Calculated properties

When the reaction Mo(CH2CHCH2)Cp(CO)2* → Mo(CH2CCH2)Cp(CO)2* + H* on Mo(321) precovered with 1.8 CH2CHCH2 per nm² (1.67 nm² cell) is calculated with harmonic transition-state theory on rev-vdW-DF2 (remark: this method missed its lab check on clean surfaces' barriers; the layer rearranges into a higher form than its reference, and a lower one may exist; an adsorbate's ring lies on the surface, and has nearly left its metal; the search may have missed a lower arrangement of the layer; may be too fast, as any rise to the separated fragments isn't counted), the log10 of the rate constant of the forward reaction in s⁻¹ at 200 °C is 4.1, the log10 of the rate constant of the forward reaction in s⁻¹ at 300 °C is 5.8 and the log10 of the rate constant of the forward reaction in s⁻¹ at 400 °C is 7.0.

We ran harmonic transition-state theory on RPBE//rev-vdW-DF2 on Rh(acac)(CO)2(a) → Rh(CH3C(O)CHC(CH2)O)(CO)2(a) + H(a) over Rh(211) with 7.9 nm⁻² of preadsorbed NH (1.78 nm² cell, acac: acetylacetonate) (remark: may be too fast, as any rise to the separated fragments isn't counted) and found that its log10 of the rate constant of the forward reaction in s⁻¹ at 200 °C is -8.6, its log10 of the rate constant of the forward reaction in s⁻¹ at 300 °C is -5.0, its log10 of the rate constant of the forward reaction in s⁻¹ at 400 °C is -2.5 and its log10 of the reactive sticking probability at 300 °C, assuming no blocking by the layer is -24.1.

We ran harmonic transition-state theory on r2SCAN+rVV10//rev-vdW-DF2 on decomposition of adsorbed Ir(CH2CHCH2)(CO)3 to adsorbed Ir(CH2CHCH2)(CO)2 and adsorbed CO on Ir(211) with 7.7 preadsorbed O atoms per nm² (1.82 nm² cell) (remark: the same calculation in rev-vdW-DF2 missed its lab check on clean surfaces' barriers; an adsorbed state may be short-lived; it may split as it lands; may be too fast, as any rise to the separated fragments isn't counted) and found that its log10 of the rate constant of the forward reaction in s⁻¹ at 200 °C is 13.0, its log10 of the rate constant of the forward reaction in s⁻¹ at 300 °C is 13.1 and its log10 of the rate constant of the forward reaction in s⁻¹ at 400 °C is 13.1.

When acac ligand loss from adsorbed Ru(acac)(CO)2 to give Ru(CO)2* and acac* on Ru(10-15) (acac: acetylacetonate) is calculated with harmonic transition-state theory on optB88-vdW//rev-vdW-DF2 (remark: the same calculation in rev-vdW-DF2 missed its lab check on barriers; the barrier may be too low, as DFT didn't follow the whole path), the log10 of the rate constant of the forward reaction in s⁻¹ at 200 °C is 9.5, the log10 of the rate constant of the forward reaction in s⁻¹ at 300 °C is 10.1, the log10 of the rate constant of the forward reaction in s⁻¹ at 400 °C is 10.5 and the log10 of the site-normalized backward rate constant in s⁻¹ at unit coverages, 300 °C is 6.4.

We ran harmonic transition-state theory on r2SCAN+rVV10//rev-vdW-DF2 on *CH3NC → *CH2NC + *H on the Al/Ru-terminated RuAl(110) facet (remark: the same calculation in rev-vdW-DF2 missed its lab check on barriers; the slab's lower magnetic state isn't used) and found that its log10 of the rate constant of the forward reaction in s⁻¹ at 200 °C is 3.6, its log10 of the rate constant of the forward reaction in s⁻¹ at 300 °C is 5.0, its log10 of the rate constant of the forward reaction in s⁻¹ at 400 °C is 6.1 and its log10 of the site-normalized backward rate constant in s⁻¹ at unit coverages, 300 °C is 5.9.